First-principles data

compound; case; functional; remark; quadrupole coupling C_Q of ¹⁷O [MHz]; field-gradient asymmetry η
amorphous InGaZnO4; O atom (bonded to 1 Ga and 2 Zn at 1.79 to 1.93 Å), defect-free, quenched sample 5; r²SCAN; "such values missed their lab check; a learned potential made the glass"; 4.03; 0.21